DFT results

DFT-r2SCAN run on tetragonal Pt4KGe4 (No. 97) finished: DOS at the Fermi level = 0.14 per eV per atom
r²SCAN+rVV10 run on Rb3AcU2Te6 (C2/m) finished: average QTAIM atomic volume of Rb = 30.2 Å3, average QTAIM atomic volume of Ac = 27.6 Å3, average QTAIM atomic volume of U = 25.1 Å3, average QTAIM atomic volume of Te = 52.8 Å3
DFT-HSE06 run on monoclinic Rh2Mn3Te8 (No. 12) finished: calculated band gap = 0.0 eV
r²SCAN shifted to the HSE06 gap run on rhombohedral SnMgLa2O6 (No. 148) finished: photon energy hν at the 1 per micron onset of direct absorption = 6.11 eV, calculated absorption edge offset above Eg = 0.12 eV, photon energy hν at the 10 per micron onset of direct absorption = 6.30 eV, 589 nm absorption coefficient due to k-conserving transitions = 0.00 per μm, photovoltaic efficiency limit of a 0.5 μm film from direct optical transitions = 0.0 %
DFT-r2SCAN run on Rh2Ir3S8 (C2/m) finished: unscreened intraband plasma energy = 1.61 eV, lowest principal unscreened plasma frequency = 1.20 eV, ħω of the lowest plasmon = 22.77 eV, solar absorptivity of the opaque material = 56 %, light transmittance τv of a 10 nm layer = 32 %, spectral width of the hyperbolic regime = 0.00 eV
DFT-r2SCAN run on trigonal Sn5Al4Li9 (No. 164) finished: worst-axis resistivity scaling figure of merit ρ0 × λ = 31.5 ×10⁻¹⁶ Ω m²
DFT-r2SCAN run on orthorhombic Sn2Cu4La3Ge2 (No. 71) finished: mean atomic volume = 21 Å3/atom
DFT-r2SCAN run on C14 Laves phase Re2Lu finished: ΔEf = -0.3 eV atom⁻¹
r²SCAN+rVV10 run on triclinic C29H29NO8S2 (No. 1) finished: hole effective mass at 15° from the b axis = 14 m_e, m*h (19° off [1−11]) = 28 m_e
DFT-r2SCAN run on rhombohedral Ti4CeS8 (No. 166) finished: Ti–S nearest-neighbor distance = 2.43 Å, Ce–S nearest-neighbor distance = 2.78 Å
DFT-r2SCAN run on tetragonal Pd5Ni3 (No. 123) finished: ΔEf = 0.0 eV atom⁻¹
r²SCAN+rVV10 shifted to the HSE06 gap run on triclinic C12H12Cl4N2O2U (No. 2) finished: index of refraction at 589 nm for light polarized 38° from the c-axis = 1.68, refractive index n at 32° from [010] (λ = 589 nm) = 1.94, principal refractive index at 589 nm (32° from a) = 2.34